- amorphous SiO2 with 4.1 OH per nm², carrying the product of Mo(CO)6 → Mo(CO)5* + CO, H2 adsorbed, 1.45 nm² cell, gas at 10 Pa: transition-state theory on r2SCAN+rVV10 (remark: not checked against measurements; one patch of a glass that a learned potential made; the slab has a lower form) log10 of the equilibrium fractional coverage by the intact molecule, ignoring reactions (250 °C) -6.3
- otherwise hydrogen-covered silicon (110) face, band of the Si-H stretch of SiH bonded to three Si (2 modes per cell) at the reacting site before the step Cl* + H* → HCl(g) (at two bonded surface atoms (Ge-Cl and Ge-H)), A_cell = 1.3 nm²: rev-vdW-DF2 (remark: not checked against measurements) infrared intensity (per cell, field normal to the surface) 11 km/mol
- BN (F-43m), Si on B's site next to interstitial H, charge 0: r2SCAN Bader charge of N (mean over 3 atoms 1.7 Å from the defect's centre) -2.26 e, Bader charge of B (mean over 3 atoms 1.9 Å from the defect's centre) 2.19 e, Bader charge of N (mean over 3 atoms 2.3 Å from the defect's centre) -2.20 e, Bader charge of N (one atom 2.5 Å from the defect's centre) -2.24 e, Bader charge of B (mean over 4 atoms 2.8 Å from the defect's centre) 2.20 e, Bader charge of B (mean over 3 atoms 3.3 Å from the defect's centre) 2.19 e
- Cu_5/(2×2)-O/Ru(0001) (θ_O = 0.25 ML, O at hcp sites), prior to any reaction with the substrate: r2SCAN+rVV10 (remark: this method missed its lab check; rests on an intact structure that is metastable against reacting with the surface; the slab's magnetism may be an artefact) energy of the heaped or upright form less the flat-lying form 0.61 eV
- low-density amorphous InGaZnO4 (5.53 g/cm³), In atom (neighbours O at 2.05, 2.11 and 2.18 Å; nearest metal Zn at 3.30 Å; 2.51 Å from the defect) with the most spin in its sphere at an O vacancy holding one H (charge 0; as H on metal; the missing O was bonded to 3 In and 1 Ga; nearest metals Ga at 1.9 Å, In at 2.3 Å, In at 2.5 Å, In at 2.8 Å and In at 2.9 Å): LAK on r2SCAN geometries (remark: a learned potential made the glass; this form is never the stable one in HSE06) net s spin on the atom (in its PAW sphere) 0.183 electrons, net p spin on the atom (in its PAW sphere) 0.112 electrons, net d spin on the atom (in its PAW sphere) -0.011 electrons
- gaseous ReF2⁺, cation of: rhenium difluoride: ωB97M-V//ωB97X-D3(BJ) ground-state spin multiplicity 5
- monoclinic hafnium oxide (P2_1/c), Rh substituting for Hf (Rh_Hf): r2SCAN (remark: the spin is unsure) unpaired electrons (charge +2) 3, unpaired electrons (charge +1) 2, unpaired electrons (charge 0) 1, unpaired electrons (charge -1) 0.0, unpaired electrons (charge -3) 0.0, local moment on the Rh atom (charge +2, in its PAW sphere) 1.36 μB
- gaseous SiOI⁺, singlet, cation of: iodooxosilicon: ωB97X-D3(BJ) harmonic wavenumber (mode 1 of 4 in ascending order) 188 cm-1, harmonic wavenumber (mode 2 of 4 in ascending order) 189 cm-1, harmonic wavenumber (mode 3 of 4 in ascending order) 389 cm-1, harmonic wavenumber (mode 4 of 4 in ascending order) 1360 cm-1
- the aqueous cleavage of the Si-N bond of Si(NH2)2-NH in the ring Si(NH2)2NH(SiH2NH)2 (a cluster model of silicon nitride) by HF with H3O⁺, 3 further explicit waters, etchant at 1 mol/L, its parts already together, associative path: LC-ωPBE-D3(BJ)/SMD//B3LYP-D4 (remark: this method missed its lab check; probably overstates the barrier, as another protonated group would leave first; another path, with a much lower barrier, may be taken instead; ωB97M-V's Si-N barriers are far below those from measured etch rates) Gibbs energy barrier at 25 °C (largest rise from the reactants or any minimum reached first) 27.7 kJ/mol, log10 of the Eyring rate per bond in s⁻¹ (25 °C, 1 mol/L of preassociated etchant) 7.9
- amorphous Si40O40N18C10H14 cell representing SiOCN with 11 at.% H, reaction Si-N + HF → Si-F + H-N of one molecule with one Si-N bond, at one 1.75 Å bond picked for a low product, with the attacked Si bonded to 2 O and 2 N, and the leaving N to 3 Si at angles of 125° and 126° to the bond, in the product: r2SCAN+rVV10 (remark: the glass is a bond-switching model) Bader charge of the attacked Si 3.23 e, Bader charge of the leaving N -2.00 e, Bader charge of the molecule's F -0.84 e, Bader charge of the transferred H 0.47 e
- amorphous In-Ga-Zn oxide (In:Ga:Zn = 5:1:3), Zn atom (bonded to 4 O; 2.33 Å from the defect) at interstitial H (charge -1; as H on metal; nearest metals In at 1.8 Å, In at 2.1 Å, Zn at 2.3 Å, In at 3.2 Å and In at 3.3 Å): r2SCAN (remark: such values missed their lab check; a learned potential made the glass; usually not the lowest form at this charge; includes a lasting rearrangement of the glass) quadrupole coupling C_Q of ⁶⁷Zn -24.0 MHz, field-gradient asymmetry η 0.55
- monoclinic gallium oxide, O interstitial (O_i), net charge -2 e: r2SCAN (remark: such values missed their lab check, which had only other elements) initial-state Ga 2p binding-energy shift from the perfect crystal (one atom 2.0 Å from the defect's centre) -0.75 eV, initial-state Ga 2p binding-energy shift from the perfect crystal (mean over 2 atoms 2.1 Å from the defect's centre, the lower in value of 2 sorts there) -1.02 eV, initial-state Ga 2p binding-energy shift from the perfect crystal (one atom 2.1 Å from the defect's centre, the higher in value of 2 sorts there) -0.69 eV, initial-state Ga 2p binding-energy shift from the perfect crystal (mean over 2 atoms 3.0 Å from the defect's centre) -0.47 eV
- SrPt2 (Fd-3m), r2SCAN structure: HSE06 product ρλ of resistivity and mean free path (constant mean free path) 14.1 ×10⁻¹⁶ Ω m²
- niobium (Im-3m), freestanding NW (wire axis ∥ [111], D = 1.24 nm), 19 atoms per period: RPBE on rescaled r2SCAN geometries (remark: not checked against measurements) excess energy over the bulk crystal (0 K) 0.750 eV/atom, excess energy per nominal surface area (0 K) 2.01 J/m²
- half-Heusler MgAuSn (F-43m), monocrystalline with (110) top facet, current flow along [1-10], zero surface specularity: r2SCAN + a Boltzmann size-effect model (remark: not checked against measurements; its bulk resistivity comes from a calculation that missed its lab check) thin-film resistivity at 295 K (5 nm thick) 15.8 μΩ cm, thin-film resistivity at 295 K (10 nm thick) 11.9 μΩ cm, thin-film resistivity at 295 K (20 nm thick) 9.68 μΩ cm
- adsorbed cyclo[CH2CH2CH2CH2CHCH] on the Si-terminated Mo3Si(110) surface: optB88-vdW//rev-vdW-DF2 (remark: the same calculation in rev-vdW-DF2 missed its lab check) adsorption energy (negative if bound) -0.70 eV, formation energy (against CH4(g) and H2(g)) 4.51 eV